formula  symmetry  case  method  remark  result
Cu3In3SiSe8  No. 81  (102) surface, Se termination above Cu and CuSiSe, from the bulk band edges  hybrid DFT (HSE06)  -  VBM depth below vacuum 5.8 eV
HfZrO4  No. 7  (Al(Hf)–W(Hf)) defect complex, ordered mixed crystal  hybrid DFT (HSE06)  some electrons of Al_Hf–W_Hf(-4) may be the host's own; Al_Hf–W_Hf(-4) may not be converged; some electrons of W_Hf(-3) may be the host's own  binding energy for Al(Hf) (q = -1) + W(Hf) (q = -3) → (Al(Hf)–W(Hf)) (q = -4) (positive = bound) -0.18 eV